First-principles data

Crystal	Space group	Theory	Calculated excess of the least direct gap over the band gap, by the optimally tuned hybrid [eV]
gallium vanadium oxide GaV$_3$O$_9$	C2/c, No. 15	an optimally tuned hybrid (PBE-based, with a spin-orbit correction)	0.04